Calculated properties

SCAN gives tetragonal U$_3$Si a spin moment of U of 0.00 μB.